(100) monoclinic HfSnS₄ surface [P2₁], 18.6 Å film by r2SCAN meta-GGA => EA 5.9 eV
(11-20) trigonal AlBN₂ surface [P3m1], 8.6 Å film by DFT-LDA => EA 2.5 eV
(110) tetragonal Sc₃InAlN₅ surface [I4mm], 6.7 Å film by DFT (PBE) => EA 2.6 eV
Ca2NH [P-3m1], (11-20) surface, 7.0 Å film by HSE06 hybrid DFT => EA 1.4 eV
(010) orthorhombic ZnSiN₂ surface [Pna2₁], 9.4 Å film by HSE06@PBE => EA 3.1 eV
monoclinic SnPt₂S₆ [C2/m], nanosheet, 1 layer by r2SCAN+D3(BJ) => EA 4.7 eV
(100) tetragonal LaCuOSe surface [P4/nmm], 4.0 Å film by RPBE => EA 2.4 eV
(010) monoclinic TlBS₃ surface [P2₁/c], 11.8 Å film by DFT (PBEsol) => EA 2.9 eV
(10-10) trigonal Cu₂InAlO₄ surface [P-3m1], 10.6 Å film by DFT (PBEsol) => EA 4.5 eV
galena (PbS) [Fm-3m], (110) slab, 12.5 Å film by DFT (PBEsol) => EA 3.6 eV [lab value: PbS (Fm-3m): electron affinity 4.6 eV (300 K)]
(101) tetragonal YOCl surface [P4/nmm], 13.2 Å film by HSE06@PBE => EA 1.6 eV
rhombohedral Y₂GeI₂ [R-3m], nanosheet, 2 layers by PBE+D3(BJ) => EA 4.4 eV
(110) cubic CdSe surface [F-43m], 10.9 Å film by DFT (PBE) => EA 4.5 eV [lab value: CdSe (hexagonal, P63mc): electron affinity 4.95 eV]
(110) GaAs surface, 12.2 Å film by DFT (PBE) => EA 4.0 eV [lab value: electron affinity 4.07 eV (single crystal, (110) face, photoelectric threshold minus gap)]
ZrO2 [P42/nmc], (100) surface, 5.4 Å film by DFT (PBEsol) => EA 2.2 eV [lab value: ZrO2 (phase not stated): electron affinity 2.4 eV]
(110) zinc-blende CdS surface [F-43m], 6.2 Å film by DFT (PBEsol) => EA 4.1 eV [lab value: CdS (P63mc): electron affinity 4.5 eV (n-type)]
wurtzite InN [P63mc], (11-20) surface, 3.5 Å film by DFT (PBEsol) => EA 4.4 eV [lab value: InN (P63mc): electron affinity 5.8 eV (approximate)]
(010) orthorhombic SnSiO₄ surface [Cmmm], 9.8 Å film by DFT (PBE) => EA 5.8 eV
InAl3As4 [Cm], (010) surface, 8.2 Å film by DFT-LDA => EA 4.2 eV
(11-20) trigonal In₂GaPAs₂ surface [P3m1], 8.3 Å film by DFT-LDA => EA 4.1 eV
scotlandite (PbSO₃), (010) slab, 8.1 Å film by LAK => EA 3.4 eV
(11-20) rhombohedral InGa₂Al₂As₅ surface [R3m], 6.2 Å film by r2SCAN meta-GGA => EA 4.8 eV
(100) orthorhombic Rb₂SnO₂ surface [P2₁2₁2₁], 5.9 Å film by r2SCAN+D3(BJ) => EA 0.6 eV
rhombohedral PbSb₂Te₄ [R-3m], nanosheet, 1 layer by HSE06 hybrid DFT => EA 4.2 eV
InS, phosphorus atom occupying a sulfur lattice site (PS) in a sheet, 5.56% P by DFT (PBEsol) => EA 5.8 eV
Al2CS [R3m], (11-20) surface, 3.5 Å film by r2SCAN meta-GGA => EA 2.8 eV
(100) orthorhombic Ga₂AlAsSb₂ surface [Imm2], 8.5 Å film by HSE06 hybrid DFT => EA 3.9 eV
Hg2P3Cl [C2/c], (001) surface, 7.5 Å film by DFT (PBE) (remark: doubtful: a missing or small moment may come from starting with too little spin, or none) => EA 5.1 eV
(010) monoclinic SnGe₂STe₂ surface [Cm], 4.2 Å film by HSE06@PBE => EA 3.7 eV
Ga3PSb2 [Imm2], (100) surface, 4.2 Å film by DFT (PBEsol) => EA 3.8 eV
(110) zinc-blende SiGe surface [F-43m], 3.9 Å film, hydrogen-capped by DFT (PBEsol) => EA 2.9 eV
3R-MoS2 [R3m], sheet, 1 layer by rSCAN => EA 4.5 eV [lab value: MoS2 (P63/mmc): electron affinity 4 eV]